Calculated properties

| crystal | system | method | remark | result |
|---|---|---|---|---|
| dissociation of Al(Me-amd)(CH$_3$)* into Al(CH$_3$)* and Me-amd* on NiAl(100) with Al termination | Me-amd: N,N'-dimethylacetamidinate | rev-vdW-DF2 | - | Al-N distance in the transition state (breaking bond) 2.50 Å; magnitude of the transition state's imaginary frequency (rigid slab) 77 cm-1; zero-point correction to the forward barrier 0.01 eV |
| reaction AlH3(N(CH3)3)* → AlH3* + N(CH3)3* on Al-terminated Al3Ti(110) precovered with 15.0 F per nm² | periodic surface cell of 1.4 square nanometres | rev-vdW-DF2 | the surface itself rearranges; counts from the reactant's rearranged layer; may include a further rebuilding of the surface | Al-N distance in the transition state (breaking bond) 2.81 Å; magnitude of the transition state's imaginary frequency (rigid slab) 134 cm-1; net Bader charge on the adsorbate in the transition state 0.12 e; zero-point correction to the forward barrier -0.03 eV |